DFT results

## ordered Mg0.25Cd0.75Se0.5S0.5 (space group Cmm2)
r2SCAN meta-GGA results
ε(0): 8.7